Calculated properties

We ran GGA-PBE on the (001) face of CuP$_2$ (copper diphosphide) [No. 14] (t$_{film}$ = 3.4 Å) (remark: doubtful: it includes the strain energy of another functional's geometry) and found that its specific surface energy is 0.8 J m⁻².
When ordered Hf$_{0.5}$Ti$_{0.5}$Si$_2$ [No. 38] is calculated with GGA-PBE, the unit-cell edge length a is 3.619 Å, the lattice parameter b is 3.612 Å and the lattice parameter c is 14.12 Å.
We ran GGA-PBEsol on the (11-20) surface of InGaNSb [P3m1] (7.7 Å film) and found that its VBM depth below vacuum is 4.6 eV.
We ran PBE+D3(BJ) on ordered Ta$_{0.5}$Nb$_{0.5}$WS$_4$ [No. 1] and found that its volume per atom is 18 Å^3/atom.